tetragonal Zn$_{5}$CuIr$_{2}$ [I4/mmm], Ru replacing Ir, site fraction 1/8 by PBEsol => DOS within ~0.4 eV of E$_{F}$ 0.344 states/eV per atom
rock-salt scandium monoselenide by AM05 => DOS within ~0.4 eV of E$_{F}$ 0.641 states/eV per atom
InGa3N2As2 [Pm] by r²SCAN+SOC => DOS within ~0.4 eV of E$_{F}$ 0.081 states/eV per atom
orthorhombic Ge$_{5}$Si$_{4}$C [Imm2], Al replacing Si (site 1 of 4), site fraction 1/20 by r2SCAN => DOS within ~0.4 eV of E$_{F}$ 0.091 states/eV per atom
monoclinic Ga$_{2}$TiZr$_{2}$ [C2/m], Mo replacing Ti, site fraction 1/7 by HSE12 => DOS within ~0.4 eV of E$_{F}$ 0.573 states/eV per atom
monoclinic Ta$_{5}$Zr$_{3}$C$_{8}$ [C2/m], neutral Ta-on-Zr antisite (site 2 of 2), 48-atom supercell by PBEsol => DOS within ~0.4 eV of E$_{F}$ 0.282 states/eV per atom
orthorhombic ordered SrPtSi$_{0.5}$Ge$_{2.5}$ [Amm2] by r²SCAN-L => DOS within ~0.4 eV of E$_{F}$ 0.330 states/eV per atom
hexagonal AuPdO$_{2}$ [P6$_{3}$/mmc] by HSE06 => DOS within ~0.4 eV of E$_{F}$ 0.429 states/eV per atom